Density: theory against experiment

### CdSiO3 (P21/c)
| source | value | notes |
|---|---|---|
| r2SCAN+rVV10 | 4.98 g/cm³ | calculated |
| r²SCAN | 4.92 g/cm³ | calculated |
| GGA-PBEsol | 4.93 g/cm³ | calculated |
| measured | 4.928 g/cm³ | - |

### B33 ZrAl
| source | value | notes |
|---|---|---|
| optB86b-vdW | 5.04 g/cm³ | calculated |
| GGA-PBEsol | 5.11 g/cm³ | calculated |
| r²SCAN | 5 g/cm³ | calculated |
| LDA | 5.23 g/cm³ | calculated |
| r2SCAN+rVV10 | 5.03 g/cm³ | calculated |
| measured | 5.022 g/cm³ | X-ray density |

### Na4Al3Si3O12Cl (P-43n)
| source | value | notes |
|---|---|---|
| r²SCAN | 2.31 g/cm³ | calculated |
| r2SCAN+rVV10 | 2.33 g/cm³ | calculated |
| measured | 2.3 g/cm³ | sodalite, natural mineral |
| measured | 2.32 g/cm³ | sodalite |
| measured | 2.28 g/cm³ | sodalite |

### TlErTe2 (R-3m)
| source | value | notes |
|---|---|---|
| r2SCAN+rVV10 | 7.78 g/cm³ | calculated |
| GGA-PBEsol | 7.997 g/cm³ | calculated |
| measured | 7.58 g/cm³ | α-NaFeO2 type, X-ray density |

### Co2Al9 (P21/c)
| source | value | notes |
|---|---|---|
| r²SCAN | 3.71 g/cm³ | calculated |
| GGA-PBE | 3.609 g/cm³ | calculated |
| measured | 3.572 g/cm³ | X-ray |
| measured | 3.67 g/cm³ | monoclinic |

### UV2O8 (Pnma)
| source | value | notes |
|---|---|---|
| r²SCAN | 4.21 g/cm³ | calculated |
| r2SCAN+rVV10 | 4.82 g/cm³ | calculated |
| measured | 4.43 g/cm³ | orthorhombic, experimental density |

### Tl3AsS3 (R3m)
| source | value | notes |
|---|---|---|
| GGA-PBEsol | 7.248 g/cm³ | calculated |
| r2SCAN+rVV10 | 7.05 g/cm³ | calculated |
| measured | 7.1 g/cm³ | ellisite, synthetic |

### Mn5Si2 (P41212)
| source | value | notes |
|---|---|---|
| r²SCAN | 6.14 g/cm³ | calculated |
| measured | 6.353 g/cm³ | low-temperature, Mn5Si2 type |

### Th2Ni17-type Lu2Co17
| source | value | notes |
|---|---|---|
| r²SCAN | 9.61 g/cm³ | calculated |
| measured | 9.29 g/cm³ | Th2Ni17 type, X-ray density |
| measured | 9.41 g/cm³ | Th2Ni17 type |

### PtI3 (C2/c)
| source | value | notes |
|---|---|---|
| r2SCAN+rVV10 | 7.21 g/cm³ | calculated |
| r²SCAN | 6.796 g/cm³ | calculated |
| measured | 7.414 g/cm³ | - |

### LiAlB2O5 (C2/c)
| source | value | notes |
|---|---|---|
| r²SCAN | 2.23 g/cm³ | calculated |
| measured | 2.229 g/cm³ | X-ray density, powder XRD |

### calcite (CaCO3)
| source | value | notes |
|---|---|---|
| optB86b-vdW | 2.72 g/cm³ | calculated |
| GGA-PBEsol | 2.725 g/cm³ | calculated |
| r²SCAN | 2.71 g/cm³ | calculated |
| GGA-PBE | 2.615 g/cm³ | calculated |
| HSE | 2.68 g/cm³ | calculated |
| measured | 2.71 g/cm³ | trigonal (marble) |

### 1T-ZrS2
| source | value | notes |
|---|---|---|
| optB86b-vdW | 3.83 g/cm³ | calculated |
| rev-vdW-DF2 | 3.83 g/cm³ | calculated |
| r²SCAN | 3.58 g/cm³ | calculated |
| GGA-PBE | 3.24 g/cm³ | calculated |
| r2SCAN+D3(BJ) | 3.788 g/cm³ | calculated |
| measured | 3.82 g/cm³ | hexagonal, theoretical density |

### Sr3ZnNb2O9 (P-3m1)
| source | value | notes |
|---|---|---|
| HSE | 5.639 g/cm³ | calculated |
| r²SCAN | 5.63 g/cm³ | calculated |
| GGA-PBE | 5.487 g/cm³ | calculated |
| measured | 5.667 g/cm³ | 1:2 ordered hexagonal perovskite, theoretical density from lattice parameters |

### MgCu2-type LuAl2
| source | value | notes |
|---|---|---|
| r2SCAN+rVV10 | 6.7 g/cm³ | calculated |
| GGA-PBEsol | 6.733 g/cm³ | calculated |
| r²SCAN | 6.65 g/cm³ | calculated |
| GGA-PBE | 6.512 g/cm³ | calculated |
| measured | 6.552 g/cm³ | X-ray density |

### Nb15MoO40F (C2)
| source | value | notes |
|---|---|---|
| r²SCAN | 4.49 g/cm³ | calculated |
| measured | 4.52 g/cm³ | X-ray density, X-ray diffraction |
| measured | 4.48 g/cm³ | directly measured |